First-principles data

According to r2SCAN+rVV10, Lu3O3N (Cmcm) has a volume of 12.9 Å^3/atom.